r²SCAN with spin–orbit coupling gives ClCsF2Tl2 (P21/m) a SOC-induced valence-band spin splitting of 0.00 meV, a k-linear spin-splitting coefficient of the valence band of 0.00 eV Å, a CB spin splitting of 0.00 meV and a conduction-band spin-splitting coefficient α of 0.00 eV Å.
r²SCAN with spin–orbit coupling predicts that InNa4O8Rh3 (R-3m) has a SOC-induced valence-band spin splitting of 0.00 meV, a k-linear spin-splitting coefficient of the valence band of 0.00 eV Å, a CB spin splitting of 0.00 meV and a conduction-band spin-splitting coefficient α of 0.00 eV Å.
r²SCAN with spin–orbit coupling predicts that C17H14CuN5S (P-1) has a SOC-induced valence-band spin splitting of 0.00 meV, a k-linear spin-splitting coefficient of the valence band of 0.00 eV Å, a CB spin splitting of 0.00 meV and a conduction-band spin-splitting coefficient α of 0.00 eV Å.
r²SCAN with spin–orbit coupling predicts that AuBi2K2Rb3 (R-3m) has a SOC-induced valence-band spin splitting of 0.00 meV, a k-linear spin-splitting coefficient of the valence band of 0.00 eV Å, a CB spin splitting of 0.00 meV and a conduction-band spin-splitting coefficient α of 0.00 eV Å.
r²SCAN with spin–orbit coupling gives Cl7Cs3Pb2 (I4/mmm) a SOC-induced valence-band spin splitting of 0.00 meV, a k-linear spin-splitting coefficient of the valence band of 0.00 eV Å, a CB spin splitting of 0.00 meV and a conduction-band spin-splitting coefficient α of 0.00 eV Å.
r²SCAN with spin–orbit coupling predicts that AlFO (P41212) has a SOC-induced valence-band spin splitting of 0.00 meV and a CB spin splitting of 0.00 meV.
r²SCAN with spin–orbit coupling gives F6LiScSn (P312) a SOC-induced valence-band spin splitting of 0.00 meV, a CB spin splitting of 0.00 meV and a conduction-band spin-splitting coefficient α of 0.10 eV Å.
r²SCAN with spin–orbit coupling gives AlBBaO4 (Cm) a SOC-induced valence-band spin splitting of 0.00 meV and a CB spin splitting of 0.00 meV.
r²SCAN with spin–orbit coupling gives Br2CdSSn (Cmcm) a SOC-induced valence-band spin splitting of 0.00 meV, a k-linear spin-splitting coefficient of the valence band of 0.00 eV Å, a CB spin splitting of 0.00 meV and a conduction-band spin-splitting coefficient α of 0.00 eV Å.
r²SCAN with spin–orbit coupling predicts that Ca3O9Si2Sn (P21/c) has a SOC-induced valence-band spin splitting of 0.00 meV, a k-linear spin-splitting coefficient of the valence band of 0.00 eV Å, a CB spin splitting of 0.00 meV and a conduction-band spin-splitting coefficient α of 0.00 eV Å.
r²SCAN with spin–orbit coupling predicts that F7PbSb (P-1) has a SOC-induced valence-band spin splitting of 0.00 meV, a k-linear spin-splitting coefficient of the valence band of 0.00 eV Å, a CB spin splitting of 0.00 meV and a conduction-band spin-splitting coefficient α of 0.00 eV Å.
r²SCAN with spin–orbit coupling gives CsK2Cd2Cl7 (I4/mmm) a SOC-induced valence-band spin splitting of 0.00 meV, a k-linear spin-splitting coefficient of the valence band of 0.00 eV Å, a CB spin splitting of 0.00 meV and a conduction-band spin-splitting coefficient α of 0.00 eV Å.
r²SCAN with spin–orbit coupling predicts that TlAuI3 (C2/m) has a SOC-induced valence-band spin splitting of 0.00 meV, a k-linear spin-splitting coefficient of the valence band of 0.00 eV Å, a CB spin splitting of 0.00 meV and a conduction-band spin-splitting coefficient α of 0.00 eV Å.
r²SCAN with spin–orbit coupling predicts that In2HfBr5Cl (I4mm) has a SOC-induced valence-band spin splitting of 29 meV, a k-linear spin-splitting coefficient of the valence band of 0.30 eV Å, a split-off gap in the conduction band of 0.25 eV and a CB spin splitting of 0.00 meV.
r²SCAN with spin–orbit coupling predicts that Ag3CN3O6S (P-1) has a SOC-induced valence-band spin splitting of 0.00 meV, a k-linear spin-splitting coefficient of the valence band of 0.00 eV Å, a CB spin splitting of 0.00 meV and a conduction-band spin-splitting coefficient α of 0.00 eV Å.
r²SCAN with spin–orbit coupling predicts that C26H22N4O2 (P-1) has a SOC-induced valence-band spin splitting of 0.00 meV, a k-linear spin-splitting coefficient of the valence band of 0.00 eV Å, a CB spin splitting of 0.00 meV and a conduction-band spin-splitting coefficient α of 0.00 eV Å.